DFT results

compound & space group & method & Debye temperature from elastic wave velocities [K] \\
\hline
SrCaPt2Ga4 & Amm2, #38 & DFT-PBEsol & 240.3 \\
BaC2 & C2/c, #15 & DFT-PBEsol & 171.5 \\
NbW & P4/nmm, #129 & DFT-PBEsol & 348.0 \\
TaRhNi2 & P4/mmm, #123 & DFT-r2SCAN & 436.0 \\
Ti3N4 & C2/m & DFT-PBEsol & 844.1 \\
ZnSiPAs & Cc, #9 & DFT-PBEsol & 422.1 \\
HfTiNiSi3 & Amm2, #38 & DFT-PBEsol & 394.9 \\
Al4PAsSb2 & Amm2, #38 & PET-OMAD-S (machine-learned potential) & 331.9 \\
AlAsO4 & P2/c & DFT-HSE06 & 881.1 \\
BaSrNi2Ru2Ge4 & C222, #21 & DFT-PBEsol & 312.8 \\
HfTi2Pt4Bi4 & I-42m & DFT-PBEsol & 206.2 \\
Ba2ZnGa & P4/mmm, #123 & DFT-HSE06 & 187.9 \\
HfZr2Cu & P4/mmm & DFT (LDA) & 289.0 \\
BAl3P3As & Pmm2, #25 & GFN1-xTB (tight binding) & 459.9 \\
AgInI4 & I-4, #82 & DFT-PBEsol & 92.72 \\
RhAsSe & Pca21 & DFT-PBEsol & 420.8 \\